{"compound": "CHN5O3", "space_group": "Cc, #9", "system": "uniaxially strained by -2.4% along [001]", "method": "PET-MAD-S 1.6+D3(BJ) (machine-learned potential)", "energy relative to the unstrained cell [meV/atom]": 0.292, "uniaxial stress, positive in tension [GPa]": -0.359}
{"compound": "palmierite-type Nb2Ba3O8", "space_group": "R-3m, #166", "system": "(0001) plane strained biaxially by +1%", "method": "PET-OMat-S+D3(BJ) (machine-learned potential)", "energy relative to the unstrained cell [meV/atom]": 1.017, "mean in-plane stress, positive in tension [GPa]": 0.901}
{"compound": "Mo4Au3O12", "space_group": "Im-3", "system": "-1% biaxial strain in the (001) plane", "method": "PET-OMat-S (machine-learned potential)", "energy relative to the unstrained cell [meV/atom]": 1.994, "mean in-plane stress, positive in tension [GPa]": -2.795}
{"compound": "Al2CoSO8", "space_group": "Cmmm, #65", "system": "+1.6% (001) biaxial strain, out-of-plane dimension fixed", "method": "PET-OMat-S (machine-learned potential)", "energy relative to the unstrained cell [meV/atom]": 5.403, "mean in-plane stress, positive in tension [GPa]": 5.958}
{"compound": "Fe2La3Ge4", "space_group": "C2/m, #12", "system": "+2.4% shear, axes [100] and [010]", "method": "MACE-MPA-0 (machine-learned potential)", "energy relative to the unstrained cell [meV/atom]": 1.820, "shear stress [GPa]": 1.113}
{"compound": "CuAg3Co3Rh", "space_group": "P-4m2, #115", "system": "(110) plane strained biaxially by -2.25%", "method": "PBEsol", "remark": "doubtful", "energy relative to the unstrained cell [meV/atom]": 11.61}
{"compound": "lithium niobate-type zinc metagermanate", "system": "(11-20) plane strained biaxially by -0.8%", "method": "rigid-ion Morse (force field)", "energy relative to the unstrained cell [meV/atom]": 1.748, "mean in-plane stress, positive in tension [GPa]": -3.720}
{"compound": "Sn3Au3AgIn2", "space_group": "P3m1, #156", "system": "+4.5% shear, axes [11-20] and [0001]", "method": "SevenNet-0 (machine-learned potential)", "energy relative to the unstrained cell [meV/atom]": 0.771, "shear stress [GPa]": 0.239}
{"compound": "Cr2Lu2C3", "space_group": "C2/m, #12", "system": "(100) plane strained biaxially by -1.6%", "method": "r2SCAN", "energy relative to the unstrained cell [meV/atom]": 5.614, "mean in-plane stress, positive in tension [GPa]": -4.301}
{"compound": "tin dioxide", "space_group": "Fd-3m, #227", "system": "-3.6% strain along the [110] axis, no transverse cell relaxation", "method": "PBEsol", "energy relative to the unstrained cell [meV/atom]": 11.28, "uniaxial stress, positive in tension [GPa]": -6.644}
{"compound": "ReWCr10", "space_group": "P-1", "system": "+2% biaxial strain in the (001) plane", "method": "r2SCAN", "remark": "doubtful", "energy relative to the unstrained cell [meV/atom]": 15.16}
{"compound": "Sr3SiO", "space_group": "Pnma, #62", "system": "+2.25% shear, axes [010] and [001]", "method": "PBEsol", "energy relative to the unstrained cell [meV/atom]": 1.371, "shear stress [GPa]": 0.781}